First-principles data

## clean C54 TiSi₂(001) surface, surface Ti atom (bonded to H and 8 Si, and to B of the adsorbate; level with the adsorbate-free surface's top heavy atom) beside reacted B2H6 (rearranged), coverage 0.64 per nm²
r²SCAN ΔSCF on r²SCAN+rVV10 geometries results
remark: its lab check passed, but had no case like this; the thin slab distorts; the surface is metastable, as it has a lower form; other products may be lower
Ti 2p3/2 relative binding energy (substrate line set to zero): 0.60 eV
ΔBE_initial(Ti 2p3/2) vs. substrate peak: 0.94 eV
final-state contribution to the Ti 2p3/2 core-level shift relative to the substrate peak: -0.34 eV

## bare TiN(100) surface, surface Ti atom (bonded to 5 N, and to O of the adsorbate; 0.5 Å above the adsorbate-free surface's top heavy atom) beside adsorbed atomic O, coverage 0.86 per nm²
PBEsol ΔSCF on r²SCAN+rVV10 geometries results
remark: its lab check passed, but had no case like this; a bond of the surface opens
Ti 2p3/2 relative binding energy (substrate line set to zero): 0.22 eV